First-principles data

cubic molybdenum palladium nitride (Mo3Pd2N) [P4132] by DFT-r2SCAN -> rms displacement along one axis at 298 K (Mo) 0.057 Å, rms displacement along one axis at 298 K (Pd) 0.061 Å, rms displacement along one axis at 298 K (N) 0.066 Å
monoclinic Tm(SO4)(OH) [P21/c] by DFT-r2SCAN -> rms displacement along one axis at 298 K (Tm) 0.073 Å, rms displacement along one axis at 298 K (H) 0.155 Å, rms displacement along one axis at 298 K (S) 0.070 Å, rms displacement along one axis at 298 K (O) 0.096 Å
monoclinic Ag2CdP2S6 [C2/c] by r²SCAN+rVV10 -> rms displacement along one axis at 298 K (Ag) 0.196 Å, rms displacement along one axis at 298 K (Cd) 0.133 Å, rms displacement along one axis at 298 K (P) 0.103 Å, rms displacement along one axis at 298 K (S) 0.119 Å
Ba2ZnSnS5 [Cmc21] by r²SCAN+rVV10 -> rms displacement along one axis at 298 K (Ba) 0.111 Å, rms displacement along one axis at 298 K (Zn) 0.117 Å, rms displacement along one axis at 298 K (Sn) 0.100 Å, rms displacement along one axis at 298 K (S) 0.106 Å
orthorhombic lutetium copper oxide (Lu2Cu2O5) [Pna21] by DFT-r2SCAN -> rms displacement along one axis at 298 K (Lu) 0.069 Å, rms displacement along one axis at 298 K (Cu) 0.079 Å, rms displacement along one axis at 298 K (O) 0.078 Å
r-boron nitride [R3m] by r²SCAN+rVV10 -> rms displacement along one axis at 298 K (B) 0.079 Å, rms displacement along one axis at 298 K (N) 0.084 Å
rhombohedral magnesium indium gallium oxide (Mg3InGaO6) [R3m] by DFT-r2SCAN -> rms displacement along one axis at 298 K (Mg) 0.075 Å, rms displacement along one axis at 298 K (In) 0.068 Å, rms displacement along one axis at 298 K (Ga) 0.064 Å, rms displacement along one axis at 298 K (O) 0.076 Å
rhombohedral CaMnO3 (calcium manganate) [R-3] by r²SCAN+U -> rms displacement along one axis at 298 K (Ca) 0.084 Å, rms displacement along one axis at 298 K (Mn) 0.061 Å, rms displacement along one axis at 298 K (O) 0.083 Å
orthorhombic hafnium gallium carbide (Hf3GaC) [Cmcm] by DFT-r2SCAN -> rms displacement along one axis at 298 K (Hf) 0.060 Å, rms displacement along one axis at 298 K (Ga) 0.074 Å, rms displacement along one axis at 298 K (C) 0.065 Å
orthorhombic strontium aluminum germanide (Sr3Al2Ge2) [Immm] by DFT-r2SCAN -> rms displacement along one axis at 298 K (Sr) 0.102 Å, rms displacement along one axis at 298 K (Al) 0.100 Å, rms displacement along one axis at 298 K (Ge) 0.099 Å
cubic magnesium indium vanadium fluoride (MgIn2VF6) [Fm-3m] by r²SCAN+U -> rms displacement along one axis at 298 K (Mg) 0.086 Å, rms displacement along one axis at 298 K (In) 0.165 Å, rms displacement along one axis at 298 K (V) 0.080 Å, rms displacement along one axis at 298 K (F) 0.133 Å
tetragonal AgCuCdSiTe4 [I-4] by r²SCAN+rVV10 -> rms displacement along one axis at 298 K (Ag) 0.167 Å, rms displacement along one axis at 298 K (Cu) 0.145 Å, rms displacement along one axis at 298 K (Cd) 0.148 Å, rms displacement along one axis at 298 K (Si) 0.108 Å, rms displacement along one axis at 298 K (Te) 0.121 Å
TbB3O6 [Pbcn] by DFT-r2SCAN -> rms displacement along one axis at 298 K (Tb) 0.067 Å, rms displacement along one axis at 298 K (B) 0.068 Å, rms displacement along one axis at 298 K (O) 0.082 Å
trigonal BiGaTeO6 [P312] by DFT-r2SCAN -> rms displacement along one axis at 298 K (Bi) 0.079 Å, rms displacement along one axis at 298 K (Ga) 0.070 Å, rms displacement along one axis at 298 K (Te) 0.060 Å, rms displacement along one axis at 298 K (O) 0.083 Å
monoclinic SrFe(PO4)F2 [P21/c] by r²SCAN+U -> rms displacement along one axis at 298 K (Sr) 0.106 Å, rms displacement along one axis at 298 K (Fe) 0.073 Å, rms displacement along one axis at 298 K (P) 0.071 Å, rms displacement along one axis at 298 K (O) 0.099 Å, rms displacement along one axis at 298 K (F) 0.099 Å
tetragonal aluminum bismuth phosphide (Al2BiP) [I-42d] by r²SCAN+rVV10 -> rms displacement along one axis at 298 K (Al) 0.100 Å, rms displacement along one axis at 298 K (Bi) 0.096 Å, rms displacement along one axis at 298 K (P) 0.091 Å
Sr7Ru4O19 [C2/m] by DFT-r2SCAN -> rms displacement along one axis at 298 K (Sr) 0.090 Å, rms displacement along one axis at 298 K (Ru) 0.064 Å, rms displacement along one axis at 298 K (O) 0.105 Å
triclinic V2O3 (vanadium trioxide) [P-1] by r²SCAN+U -> rms displacement along one axis at 298 K (V) 0.062 Å, rms displacement along one axis at 298 K (O) 0.071 Å
Ba3LaIrO6 [R-3c] by DFT-r2SCAN -> rms displacement along one axis at 298 K (Ba) 0.082 Å, rms displacement along one axis at 298 K (La) 0.072 Å, rms displacement along one axis at 298 K (Ir) 0.062 Å, rms displacement along one axis at 298 K (O) 0.090 Å
monoclinic barium hafnium molybdenum oxide (Ba3Hf2MoO9) [C2/m] by r²SCAN+U -> rms displacement along one axis at 298 K (Ba) 0.078 Å, rms displacement along one axis at 298 K (Hf) 0.052 Å, rms displacement along one axis at 298 K (Mo) 0.051 Å, rms displacement along one axis at 298 K (O) 0.086 Å
BaZnSnF6 [P3] by DFT-r2SCAN -> rms displacement along one axis at 298 K (Ba) 0.113 Å, rms displacement along one axis at 298 K (Zn) 0.110 Å, rms displacement along one axis at 298 K (Sn) 0.119 Å, rms displacement along one axis at 298 K (F) 0.148 Å
orthorhombic Ga2S3 (gallium sesquisulfide) [Imm2] by DFT-r2SCAN -> rms displacement along one axis at 298 K (Ga) 0.100 Å, rms displacement along one axis at 298 K (S) 0.103 Å
K3GaS3 [P21/c] by r²SCAN+rVV10 -> rms displacement along one axis at 298 K (K) 0.186 Å, rms displacement along one axis at 298 K (Ga) 0.124 Å, rms displacement along one axis at 298 K (S) 0.152 Å
hexagonal Sr-Ga-Sn compound SrGaSn [P63/mmc] by DFT-r2SCAN -> rms displacement along one axis at 298 K (Sr) 0.111 Å, rms displacement along one axis at 298 K (Ga) 0.118 Å, rms displacement along one axis at 298 K (Sn) 0.100 Å
rhombohedral zinc iridium fluoride (ZnIrF6) [R-3] by DFT-r2SCAN -> rms displacement along one axis at 298 K (Zn) 0.110 Å, rms displacement along one axis at 298 K (Ir) 0.094 Å, rms displacement along one axis at 298 K (F) 0.128 Å
tetragonal silver indium gallium selenide (Ag2InGaSe4) [I-4] by r²SCAN+rVV10 -> rms displacement along one axis at 298 K (Ag) 0.202 Å, rms displacement along one axis at 298 K (In) 0.133 Å, rms displacement along one axis at 298 K (Ga) 0.124 Å, rms displacement along one axis at 298 K (Se) 0.140 Å
monoclinic CaSbF5 [P21/c] by DFT-r2SCAN -> rms displacement along one axis at 298 K (Ca) 0.122 Å, rms displacement along one axis at 298 K (Sb) 0.104 Å, rms displacement along one axis at 298 K (F) 0.146 Å
cubic nickel scandium oxide (Ni2Sc2O7) [Fd-3m] by r²SCAN+U -> rms displacement along one axis at 298 K (Ni) 0.046 Å, rms displacement along one axis at 298 K (Sc) 0.073 Å, rms displacement along one axis at 298 K (O) 0.064 Å
Y2ScIn3Se6 [C2/m] by r²SCAN+rVV10 -> rms displacement along one axis at 298 K (Y) 0.102 Å, rms displacement along one axis at 298 K (Sc) 0.102 Å, rms displacement along one axis at 298 K (In) 0.187 Å, rms displacement along one axis at 298 K (Se) 0.106 Å
NiRhTeO6 [P42nm] by r²SCAN+U -> rms displacement along one axis at 298 K (Ni) 0.059 Å, rms displacement along one axis at 298 K (Rh) 0.048 Å, rms displacement along one axis at 298 K (Te) 0.049 Å, rms displacement along one axis at 298 K (O) 0.072 Å
EuBi2S4 [Pnma] by DFT-r2SCAN -> rms displacement along one axis at 298 K (Eu) 0.117 Å, rms displacement along one axis at 298 K (Bi) 0.120 Å, rms displacement along one axis at 298 K (S) 0.110 Å
rhombohedral CaGeF6 [R-3] by DFT-r2SCAN -> rms displacement along one axis at 298 K (Ca) 0.112 Å, rms displacement along one axis at 298 K (Ge) 0.100 Å, rms displacement along one axis at 298 K (F) 0.147 Å